{"formula": "ZnTe", "case": "germanium replacing zinc (Ge_Zn)", "xc": "DD-RSH-CAM", "remark": "a further charge may be stable", "maximum stable charge state, q_max [e]": 2}
{"formula": "amorphous Si2N2O with NH2, OH and NH surface densities of 1.7, 3.4 and 3.4 nm⁻², respectively", "case": "etch step (*NH)2(*O)SiF + H2O(g) → (*NH)(*O)SiF(OH) + *NH2 (H2O breaking the Si-N back bond), at the Si that starts bonded to F at 1.59, O at 1.64, N at 1.69 and N at 1.71 Å, whose 1.71 Å bond breaks, 1.18 nm² cell", "xc": "r2SCAN+rVV10", "remark": "its edge-sharing tetrahedra may be unusually reactive; one patch of a glass that a learned potential made; one site of one small amorphous model; the surface is metastable, as it has a lower form", "shift in the cell's outward dipole moment in the adsorbed-product state, referenced to the surface before the step [e Å]": -0.01}